DFT results

Ta-site Hf in amorphous Ta<sub>50</sub>N<sub>32</sub>O<sub>18</sub>, mean over sites
functional: RPBE on r²SCAN geometries
remark: not checked against measurements; a learned potential made the glass; sites were chosen for an easy hop of the host's atom
binding energy of the solute–V_Ta pair at neighbouring sites (positive = bound): 0.16 eV
vacancy exchange barrier with a neighboring Ta vacancy: 0.83 eV
relative activation energy for vacancy hopping vs Ta (barrier difference less binding): -0.87 eV

Ta-site Pt in amorphous TaN, mean over sites
functional: DFT-r2SCAN
remark: not checked against measurements; a learned potential made the glass; some hops don't start from their lowest state; only 2 sites gave a value; sites were chosen for an easy hop of the host's atom
binding energy of the solute–V_Ta pair at neighbouring sites (positive = bound): 0.26 eV